First-principles data

compound & system & theory & remark & core-electron binding energy shift ΔCEBE of Zn 2p from the Zn mean in the defect-free film [eV] \\
\hline
amorphous InGaZnO$_{4}$ & Zn atom (neighbours O at 1.91, 2.01, 2.07 and 2.34 Å; nearest metal Ga at 2.98 Å; 2.04 Å from the defect) at an O vacancy (charge +2; the missing O was bonded to 1 In, 1 Ga and 1 Zn; nearest metals Zn at 2.0 Å, Ga at 2.3 Å, In at 2.5 Å, Ga at 3.1 Å and Ga at 3.3 Å) & HSE06 ΔSCF on r2SCAN geometries & not checked against measurements; a learned potential made the glass; without the cell's charged background, about 0.2 eV higher per unit of positive charge & 0.79 \\